rev-vdW-DF2 run on CuO(ads) on Cu(111) finished: shortest Cu_ads–Cu_surf distance = 2.35 Å, shortest interfacial O–Cu bond, adsorbate O to surface Cu = 1.95 Å, intramolecular Cu–O bond length of the adsorbed species = 1.96 Å
rev-vdW-DF2 run on Cu(CF3C(O)CC(CF3)O) adsorbed on Al-terminated θ-CuAl2(001) finished: shortest Cu_ads–Cu_surf distance = 2.42 Å, shortest interfacial Cu–Al bond, adsorbate Cu to surface Al = 2.49 Å, shortest interfacial O–Al bond, adsorbate O to surface Al = 1.79 Å, shortest interfacial C–Al bond, adsorbate C to surface Al = 2.01 Å, intramolecular Cu–C bond length of the adsorbed species = 2.06 Å, longest O–C bond in the adsorbed species = 1.54 Å